Q: What does r2SCAN+D4 give for a Se(Te) center in ordered Cd0.75Zn0.25S0.75Te0.25 (R3m, rhombohedral) (1 out of 4) (remark: doubtful: it includes the strain energy of another functional's geometry)?
A: The substitution energy is -0.67 eV.

Task: estimate the WC result for an Al(Ge) center in Hf2PdGe2 (P4/mbm, tetragonal) (1 out of 12) (remark: doubtful: it includes the strain energy of another functional's geometry).
Answer: substitution energy 0.24 eV

Q: What does r2SCAN give for P substituting for N (next to 4 Hf and 2 Zr) in Hf2Zr2NbN5 (I4mm) (1 in 25) (remark: doubtful: two programs disagree under PBEsol)?
A: The substitution energy is 3.45 eV.

Q: What does LDA give for S substituting for B in AlB2-type MgB2 (P6/mmm) (1 in 48) (remark: doubtful: it includes the strain energy of another functional's geometry)?
A: The substitution energy is -0.43 eV.

Task: estimate the PBEsol result for Hf substituting for Nb in NbTe4 (C2/c) (1 in 6).
Answer: substitution energy -1.04 eV

Task: estimate the SevenNet-0 (machine-learned potential) result for a N(O) center (site 2 of 3) in ordered Ba0.5Ca0.5HfO3 (Imm2, orthorhombic) (1 out of 18).
Answer: substitution energy 5.19 eV

Task: estimate the HSE06+D3(BJ) result for a Ru(Ta) center in Ta2PdS6 (C2/m, monoclinic) (1 out of 6).
Answer: substitution energy 3.48 eV

Q: What does r2SCAN give for a Pt(Cd) center in wurtzite-stannite Cu2CdSiS4 (1 out of 4)?
A: The substitution energy is 2.33 eV.

Q: What does optB88-vdW give for a Ti(Sc) center in ScHf2Pt2 (P4/mbm, tetragonal) (1 out of 6) (remark: doubtful: it includes the strain energy of another functional's geometry)?
A: The substitution energy is 0.56 eV.

Q: What does r2SCAN give for a Na(Hf) center in ordered Hf0.25Zr0.75Bi (Pmmn, orthorhombic) (1 out of 4) (remark: doubtful: it includes the strain energy of another functional's geometry)?
A: The substitution energy is 0.56 eV.

Task: estimate the r2SCAN+D3(BJ) result for Cd substituting for Au in purple plague (AuAl2) (Fm-3m) (1 in 8) (remark: doubtful: it includes the strain energy of another functional's geometry).
Answer: substitution energy 2.18 eV

Q: What does MACE-MPA-0 (machine-learned potential) give for a Pt(Be) center in wurtzite-derived BeSiN2 (1 out of 8)?
A: The substitution energy is 6.37 eV.